Simulation summary

Compound & Symmetry & Case & Method & Theoretical bandgap [eV] \\
\hline
AlNiRhY2 & Imm2 & (1 0 0) face, 6.2 Å thick film & mBEEF & 0.00 \\
InNbZr2 & - & slab model of the (110) surface, thickness t ≈ 12 Å & OFR2 & 0.00 \\